Simulation summary

RbLaAu4O8 (space group I-4), -1.2% biaxial strain in the (001) plane; PBEsol; computed band-gap energy 1.43 eV